Computed values

Within TM, CsPbI2Cl (space group Pmn21) (remark: doubtful: it includes the strain energy of another functional's geometry) is found to have an energy of mixing ΔE_mix (reference states: CsPbI3 and CsPbCl3, both in space group Pnma) of 12.48 meV per atom.